Calculated properties

formula & symmetry & case & theory & work function [eV] \\
\hline
CoTi$_{4}$ & I4/m & (100) face, 3.5-Å-thick slab & BEEF-vdW & 3.75 \\
Hf$_{2}$Se$_{10}$VZr$_{2}$ & C2/m & nanosheet, 2L & r²SCAN+D3(BJ) & 5.91 \\